## clean Mo(110), reaction PhPO3H2 → C6H6O3P* + H* (by O-H scission; PhPO3H2 = phenylphosphonic acid), supercell area of 1.12 nm²
RPBE//r2SCAN+rVV10 results
remark: not checked against measurements
reaction energy from the separated reactants to the adsorbed products: -3.14 eV

## reaction Ru(PhEt)(chd)* + O* → Ru(chd)* + cyclo[C(CH2CH3)CH(O)CHCHCHCH]* on Ru(10-15), PhEt: ethylbenzene, chd: 1,3-cyclohexadiene
optB88-vdW//rev-vdW-DF2 results
remark: this method puts whole depositions too far uphill; a bond is so stretched that an adsorbate may be little more than its pieces
reaction energy with each species adsorbed separately: 0.85 eV

## methylated amorphous SiO2 (a model of SiOCH), with 2.8 Si-CH3 and 1.4 OH per nm², reaction O-H* + Ta(NMe2)5 → O-Ta(NMe2)4* + HNMe2 (Ta(NMe2)5 = pentakis(dimethylamido)tantalum), 1.45 nm² cell
rev-vdW-DF2//r2SCAN+rVV10 results
remark: not checked against measurements; one patch of a glass that a learned potential made; the slab may have a lower form
reaction energy from the separated reactants to the adsorbed products: -1.50 eV
reaction energy between isolated reactants and isolated products: -1.30 eV
energy of desorption of the volatile product: 0.19 eV

## reaction Ir(CH₂CHCH₂)(CO)₃* + O* → Ir(CH₂CHCH)(CO)₃* + OH* on the Ir(211) surface
RPBE//rev-vdW-DF2 results
remark: this method puts whole depositions too far uphill
reaction energy with each species adsorbed separately: -0.79 eV